Compound & Space group & Case & Method & Remark & Effective mass of electrons [mₑ] \\
\hline
strontium zinc nitride (SrZn$_2$N$_2$) & P$\bar{3}$m1 & - & DFT (r2SCAN) & - & 0.13 \\
HfZrGe$_2$O$_8$ & C2/m & lattice parameters set to HfZrTi$_2$O$_8$ values & DFT (r2SCAN) & doubtful & 0.84 \\
magnesium cadmium mercury telluride (Mg$_2$CdHgTe$_4$) & Cm & ε$_{biax}$ = +0.75% in the (001) plane & RPBE & - & 0.11 \\
Y2GeSiO7 & Cm & +2% biaxial strain in the (001) plane & WC & - & 0.47 \\
In4SiGe3O14 & R-3m & - & DFT (r2SCAN) & - & 0.22 \\
lead cadmium selenide (PbCd$_3$Se$_4$) & Cm & ε$_{biax}$ = -1.2% in the (100) plane & DFT-LDA & doubtful: the k-points may have missed a band edge, or a crossing of bands & 0.30 \\
lithium niobium sulfide (LiNbS$_3$) & R$\bar{3}$ & uniaxial strain ∥ [1$\bar{1}$00]: -1.5% & WC & doubtful & 0.84 \\
double perovskite strontium zinc tungstate & P2$_1$/c & - & GLLB-SC & doubtful & 2.76 \\